Q: What does r2SCAN+rVV10//rev-vdW-DF2 give for the elementary step *HF → *F + *H on Mo(110) (remark: the same calculation in rev-vdW-DF2 missed its lab check)?
A: The E_TS − E_IS, with the adsorbed reactant as initial state is 0.11 eV and the TS energy vs. gas-phase reactant is -0.29 eV.

Task: estimate the optB88-vdW//rev-vdW-DF2 result for CH3CNHCH3(ads) → CH3CNHCH2(ads) + H(ads) on the Ru(0001) surface (remark: the same calculation in rev-vdW-DF2 missed its lab check).
Answer: E_TS − E_IS, with the adsorbed reactant as initial state 0.88 eV